With PBE0@PBE, we obtain for InGa5P3As3 (Pm) (+2% uniaxial strain along [001]) a calculated Eg of 2.0 eV.